First-principles data

CO2 in Pbcn, orthorhombic was studied in DFT (LDA), where its direction-averaged hole mass mh (harmonic mean) equals 2.585 m₀. Within PBEsol+U, NiWS4 in P2/c, monoclinic is found to have a density of states N(E) averaged over approximately EF ± 0.4 eV of 0.567 states/eV per atom. TaCu5 in P-62m, hexagonal was studied in BEEF-vdW, where its heat of formation equals 0.11 eV/atom. Within HSE06+D3, C12H12Te4 in C2/m, monoclinic (at 4.5 GPa) is found to have a theoretical direct band gap of 0.805 eV. Within DFT (PBEsol), Rh5Co in P-3m1 (+1% biaxial strain in the (0001) plane) is found to have a total energy per atom referenced to zero strain of 4.738 meV per atom and a mean in-plane normal stress in the tension-positive convention of 5.950 GPa. Within DFT (r2SCAN), CaTiPb2O6 in F-43m, cubic is found to have a strong optical absorption onset E_onset at 10 μm⁻¹ of 3.578 eV, a spectral reflectance at 589 nm of 19.43 %, a refractive index at 589 nm of 2.576, an extinction coefficient κ (λ = 589 nm) of 0.000, a refractive index at 193 nm of 1.965 and an extinction coefficient κ (λ = 193 nm) of 1.492. TaWMo4CoIr in Pmm2 was studied in hybrid DFT (HSE06), where its density of states N(E) averaged over approximately EF ± 0.2 eV equals 0.648 states/eV per atom, its spin polarization P close to the Fermi level equals -7.52 % and its maximum local spin moment equals 2.237 μ_B. Within PET-OMat-S (machine-learned potential), Hf2TaMoGe2 in Pmc21 is found to have a cell volume per atom of 17.8 Å^3/atom. Within DFT (PBEsol), W6Si3C2N in P2, monoclinic is found to have a cell volume per atom of 12.8 Å^3/atom. A nanosheet of HfZrTi2Se8 (-0.5% uniaxial strain in its plane, at right angles to a shortest lattice vector) was studied in hybrid DFT (HSE06), where its a equals 7.340 Å, its lattice parameter b equals 12.64 Å, its nearest-neighbor distance averaged over all atoms equals 2.581 Å, its thickness between the outermost atoms equals 3.113 Å, its d_min(Ti–first shell) equals 2.563 Å and its longest Ti–X distance (X = first-shell neighbor) equals 2.574 Å. Within DFT (PBEsol), Na4Cu2PSb in Amm2, orthorhombic (remark: without LO-TO splitting) is found to have a maximum zone-center phonon frequency (no LO-TO splitting) of 359 cm-1. Mn2Ge in P6_3/mmc, hexagonal (spins alternating (11-20) planes) was studied in hybrid DFT (HSE06) (remark: doubtful: it includes the strain energy of another functional's geometry), where its energy relative to the FM-initialized state equals 32.10 meV per Mn atom. Within DFT (LDA), RuSi2 in Fm-3m is found to have a cell volume per atom of 14.6 Å^3/atom. Within BLYP, Ti2AlN MAX phase (+0.75% biaxial strain in the (11-20) plane) is found to have a theoretical band-gap energy of 0.00 eV. Measurements on unstrained Ti2AlN (MAX phase, P63/mmc) find a band gap of 0 eV (a metal, no gap). ZrNbFe3Co in R3m, rhombohedral was studied in PET-OMat-S (machine-learned potential), where its heat of formation equals -0.21 eV/atom. Within hybrid DFT (HSE06), hexagonal WSi2 (+2% uniaxial strain along [0001], other dimensions held) is found to have a theoretical band-gap energy of 0.55 eV. As measured, WSi2 (hexagonal, P6222) has a band gap of 0.4 eV (film, resistivity vs temperature). Within PET-OMat-S (machine-learned potential), Zr5Ti3Co2Ag6 in I4mm (at 10 GPa) is found to have a cell volume per atom of 16.6 Å^3/atom. NiPtCo6 in P4/nmm, tetragonal was studied in SevenNet-0 (machine-learned potential), where its lowest optical phonon frequency at Γ (imaginary shown as negative) equals 54.78 cm-1. Within DFT (PBEsol), Ag2HgSiS2Te2 in Aem2, orthorhombic is found to have a me* of 0.11 m₀. Within SCC-DFTB+LJ (tight binding), C10H6S2 in P-1, triclinic (at 4 GPa) is found to have a theoretical band-gap energy of 2.48 eV. PbZn2O3 in Immm, orthorhombic was studied in hybrid DFT (HSE06), where its heat of formation equals -1.19 eV/atom. Within mBEEF, VPt2SSe5 in P3m1, trigonal (spins ferromagnetic) is found to have a density of states N(E) averaged over approximately EF ± 0.4 eV of 0.330 states/eV per atom, a spin polarization P close to the Fermi level of 56.40 % and a maximum local spin moment of 1.827 μ_B. MgZnMo2N4 in P-3m1, trigonal was studied in mTASK, where its theoretical band-gap energy equals 1.13 eV. Within hybrid DFT (HSE06), HfFePd6 in P4/mmm, tetragonal (-2.4% biaxial strain in the (001) plane, other dimensions held) is found to have a theoretical band-gap energy of 0.00 eV.